{"formula": "rhombohedral LaAlO3", "case": "[0001] axis strained uniaxially by +0.8%", "experimental value": "unstrained LaAlO3 (perovskite, R-3c): band gap 5.6 eV", "xc": "AM05", "calculated smallest direct gap [eV]": 3.848}
{"formula": "tetragonal Mg3Zn2Te5", "sg": "I-4m2", "xc": "hybrid DFT (HSE06)", "calculated smallest direct gap [eV]": 2.632}
{"formula": "half-Heusler NbFeBi", "sg": "F-43m", "xc": "revTPSS", "calculated smallest direct gap [eV]": 1.384}
{"formula": "wurtzite GaN", "sg": "P63mc", "case": "+1% biaxial strain in the (10-10) plane", "experimental value": "unstrained GaN (P63mc): band gap 3.36 eV (bulk)", "xc": "hybrid DFT (HSE06)", "calculated smallest direct gap [eV]": 3.066, "energy relative to the unstrained cell [meV/atom]": 2.921, "mean in-plane stress, positive in tension [GPa]": 3.990}